DFT results

- ReSi5N8 (space group P1), middle pair: DFT-LDA (remark: doubtful: it includes the strain energy of another functional's geometry) pairwise interaction energy ΔE_int (positive = repulsive) -1.224 eV
- orthorhombic Mg5PbNb2Ir8 (space group Cmmm), middle pair: mBEEF (remark: doubtful: it includes the strain energy of another functional's geometry) pairwise interaction energy ΔE_int (positive = repulsive) 0.626 eV
- monoclinic CsK11Ga12H12 (space group C2/m), near configuration: HSE (remark: doubtful: it includes the strain energy of another functional's geometry) pairwise interaction energy ΔE_int (positive = repulsive) 0.160 eV
- monoclinic Li5PbNb2O8 (space group P2), dopants far apart: TM (remark: doubtful: it includes the strain energy of another functional's geometry) pairwise interaction energy ΔE_int (positive = repulsive) -0.628 eV
- monoclinic Ti11PdIr4 (space group Cc), dopants far apart: GGA-PBEsol (remark: doubtful: the cell, or its vacuum, may be too small for this result) pairwise interaction energy ΔE_int (positive = repulsive) 0.220 eV
- monoclinic SnPd7Te8 (space group P2/m), middle pair: GGA-PBEsol (remark: doubtful) pairwise interaction energy ΔE_int (positive = repulsive) -0.068 eV
- monoclinic Ta5CdSe12 (space group Cm), middle pair: PET-MAD-S 1.6 (machine-learned potential) (remark: doubtful: it includes the strain energy of another functional's geometry) pairwise interaction energy ΔE_int (positive = repulsive) -0.216 eV
- monoclinic In9Ga3SbSe11 (space group Cm), near configuration: vdW-DF2 (remark: doubtful: it includes the strain energy of another functional's geometry) pairwise interaction energy ΔE_int (positive = repulsive) -0.041 eV
- triclinic La3Zn8GaIn3 (space group P1), near configuration: SOGGA (remark: doubtful: it includes the strain energy of another functional's geometry) pairwise interaction energy ΔE_int (positive = repulsive) 0.066 eV
- triclinic Cs6Na2Pb7Sb (space group P1), near configuration: HSE (remark: doubtful: it includes the strain energy of another functional's geometry) pairwise interaction energy ΔE_int (positive = repulsive) -0.544 eV
- InAlGa6Sb8 (space group Pm), middle pair: r²SCAN pairwise interaction energy ΔE_int (positive = repulsive) 0.007 eV
- triclinic Cu10In5B5As2S18 (space group P1), dopants far apart: r²SCAN+rVV10 pairwise interaction energy ΔE_int (positive = repulsive) 0.027 eV